First-principles data

fluorinated wurtzite ZnO(0001), with 5.6 bridging F per nm², recoil ejection of O from the surface, O knocked outward at 0° to the surface normal, starting 1.69 Å below the highest atom, 4 O-Zn bonds to the substrate, 1.08 nm² supercell at 0 K | DFT-r2SCAN | pre-kick mean O-Zn bond length to the surface 2.02 Å | Bader charge on the kicked O atom before the kick -1.25 e | mean Bader charge on the bonded Zn neighbors before the kick 1.32 e
antiferrodistortive strontium titanate, Rh$_{\mathrm{Ti}}$ defect, net magnetization 3 μB (q = +2), 2 μB (q = +1) | HISS + one-dimensional multiphonon theory with HSE06 coupling (remark: depends on the cell's size; may include a distortion of the host itself; such values missed their lab check badly, and real capture can be far faster) | σ$_p$ (direct multiphonon, 300 K, q = +1) 8.9e-16 cm²
zinc selenide, H$_{\mathrm{i}}$-H$_{\mathrm{i}}$ pair, charge 0, D2d symmetry, local vibrational mode: the 2nd highest of 3, mainly a rattling of the whole H2 molecule, 2-fold degenerate | HSE06 at r2SCAN's lattice | harmonic wavenumber for a supercell of 64 lattice sites with single-k-point sampling 690 cm⁻¹
ordered In$_{0.75}$Al$_{0.25}$As [P-43m, cubic], K$_{\mathrm{In}}$ defect, ordered alloy, chemical potentials referenced to the elemental phases | DFT-HSE06 (remark: not checked against measurements) | E$_{form}$ (E$_F$ at midgap) 2.93 eV | preferred defect charge q with the electron chemical potential at mid-gap 0.00 e | E$_f$(q = 0, E$_F$ = E$_{VBM}$) 2.93 eV | E$_f$(q = -1, E$_F$ = E$_{VBM}$) 3.50 eV | E$_f$(q = -2, E$_F$ = E$_{VBM}$) 4.24 eV
gaseous FeBr2(CO), name: dibromo(carbonyl)iron | G0W0@ωB97X-D3(BJ)//ωB97X-D3(BJ) (remark: not checked against measurements) | binding energy of occupied level 1 counted down from the HOMO, degenerate levels counted once 10.1 eV | binding energy of occupied level 2 counted down from the HOMO, degenerate levels counted once 10.2 eV | binding energy of occupied level 3 counted down from the HOMO, degenerate levels counted once 10.3 eV | binding energy of occupied level 4 counted down from the HOMO, degenerate levels counted once 10.6 eV | binding energy of occupied level 5 counted down from the HOMO, degenerate levels counted once 10.7 eV | binding energy of occupied level 6 counted down from the HOMO, degenerate levels counted once 10.9 eV
germanium [Fd-3m, cubic], ordered alloy with indium at a site fraction x = 1/16 on the germanium sublattice, Ge$_{15}$In (F-43m), uncharged cell, stretched in the [111] direction with all other strains free to relax | RPBE (remark: not checked against measurements; earlier instabilities weren't tested) | ideal tensile strength (first maximum of the true stress) 9.42 GPa | critical engineering strain ε$_c$ at peak tensile stress 16.2 % | Δσ$_{ideal}$/σ$_{ideal}$(pure host) -13.6 %
aluminum nitride, Si$_{\mathrm{Al}}$-N$_{\mathrm{i}}$ pair, charge -1, spin 1/2, about C1 symmetry, nucleus: N with 1 N at 1.47 Å, 1 Si at 1.71 Å and 3 Al at 2.00 to 2.22 Å, part of the defect, 1.71 Å from the atom with the most spin | PBEsol on HSE06 geometries (remark: this charge is never the stable one) | isotropic part of the nitrogen-14 hyperfine tensor -0.06 MHz | ¹⁴N anisotropic hyperfine constant b (A∥ = a + 2b) 0.12 MHz | ¹⁴N quadrupole coupling constant e²qQ/h 5.18 MHz | Voronoi spin population of the atom -0.001 electrons
CF$_2$C(O)CC(CF)O(ads) → CC(O)CC(CF$_2$)O(ads) + F(ads) on Al/Cu-terminated η2-CuAl(001) in the b < c < a axis setting | optB88-vdW//rev-vdW-DF2 (remark: not checked against measurements) | surface reaction energy ΔE, each adsorbate in its own cell -2.43 eV